Calculated properties

We ran rev-vdW-DF2 on the band of the C-C stretch of CH bonded to two C and Hf (mixed with the bend of CH bonded to two C and Hf; the higher in wavenumber of 2 such; 4 modes per cell) at the reacting site after the step O-Hf(C5H5)2Cl* + H2O → O-Hf(C5H5)2(OH)* + HCl (earlier: HfCp2Cl2 binds at O-H and loses Cl as HCl) on OH-terminated α-cristobalite SiO2(101) with 4.9 single Si-OH groups per nm² (supercell cross-section 1.6 nm²) (remark: not checked against measurements; the product may have lower forms) and found that its infrared intensity (per cell, field normal to the surface) is 0.7 km/mol.